GaAs(110), with one OH on each top Ga and one H on each top As, etch step *Ga + *OH + HF(g) → *Ga-F + H2O(g) (HF turning OH into H2O), 1.35 nm² cell / r2SCAN+rVV10 (remark: the surface is metastable, as it has a lower form) / equilibrium length of the newly formed Ga-F bond in the optimized product structure 1.79 Å
GaN(10-10), with one F on each top Ga and one H on each top N, etch step *GaF + *N + HF(g) + H2O(g) → *GaF-F + *N-H + H2O(g) (HF splitting its H-F bond over GaF and N, with H2O as the proton's relay), 0.99 nm² cell / r2SCAN+rVV10 / equilibrium length of the newly formed Ga-F bond in the optimized product structure 1.77 Å / equilibrium length of the newly formed N-H bond in the optimized product structure 1.01 Å